Calculated properties

With PET-OMAD-S (machine-learned potential), we obtain for Li2BaAs2 (I4/mmm) a V/N of 21.4 Å^3/atom. Calculations on Sb at the Te position (3-fold site) in orthorhombic BaYAgTe3 (Cmcm, #63) (sublattice concentration 1/18) with TM (remark: doubtful: it includes the strain energy of another functional's geometry) yield a ΔE_sub of 1.84 eV. With r2SCAN-L, we obtain for tetragonal Sc5As4Se (I4/m, #87) a DOS within ~0.4 eV of E_F of 0.250 states/eV per atom. Calculations on the (100) facet of monoclinic In5Cl3I2 (C2/m, #12) (12.7 Å thin film) with WC yield a valence band maximum below the vacuum level of 5.08 eV.